Calculated properties

When a sheet of alpha-MgCl<sub>2</sub> (3 ML) is calculated with r2SCAN+D3(BJ), the mean electron effective mass is 0.37 electron masses.

We ran PBEsol on Zn<sub>8</sub>SeS<sub>6</sub>O [F-43m] and found that its mean electron effective mass is 0.15 electron masses.

When a sheet of PtZr<sub>2</sub>Se<sub>2</sub>S<sub>4</sub> is calculated with MS2, the mean electron effective mass is 0.77 electron masses.

We ran mBJ on ZnMg<sub>3</sub>SO<sub>3</sub> [Amm2] and found that its mean electron effective mass is 0.37 electron masses.

We ran PBE+D3(BJ) on ordered LiAlSi<sub>1.5</sub>Ge<sub>0.5</sub>O<sub>6</sub> [P1] and found that its mean electron effective mass is 0.52 electron masses.

We ran RPBE on ZnMg<sub>3</sub>Hg<sub>2</sub>Se<sub>6</sub> [P1] and found that its mean electron effective mass is 0.12 electron masses.

We ran r2SCAN on TiHf<sub>2</sub>SrBa<sub>2</sub>O<sub>9</sub> [Cmmm] and found that its mean electron effective mass is 1.08 electron masses.

We ran PBEsol on Ga<sub>4</sub>In<sub>2</sub>As<sub>3</sub>P<sub>3</sub> [Cm] and found that its mean electron effective mass is 0.05 electron masses.

When ScF3 [Pm-3m] is calculated with PBE (remark: doubtful), the mean electron effective mass is 1.62 electron masses.

We ran PBE+U on V<sub>2</sub>CdZnO<sub>7</sub> [C2] (remark: doubtful) and found that its mean electron effective mass is 2.08 electron masses.

We ran AM05 on Zn<sub>3</sub>Mg<sub>3</sub>Te<sub>2</sub>Se<sub>4</sub> [Cm] and found that its mean electron effective mass is 0.13 electron masses.

When NiSnBr6 [R3] is calculated with rev-vdW-DF2, the mean electron effective mass is 2.34 electron masses.

When Sn<sub>2</sub>GeSeTe<sub>2</sub> [P3m1] is calculated with revTPSS (remark: doubtful: the gap is so narrow that the bands may be inverted), the mean electron effective mass is 0.13 electron masses.

When ordered W<sub>0.5</sub>Mo<sub>0.5</sub>O<sub>3</sub> [Pm] is calculated with vdW-DF-C09 (remark: doubtful), the mean electron effective mass is 0.72 electron masses.

When CdZn3SeSTe2 [Cm] is calculated with PBE+D3, the mean electron effective mass is 0.10 electron masses.

We ran revPBE+D3(BJ) on ordered In<sub>0.2</sub>Ga<sub>0.4</sub>Al<sub>0.4</sub>As [I-4m2] and found that its mean electron effective mass is 0.06 electron masses.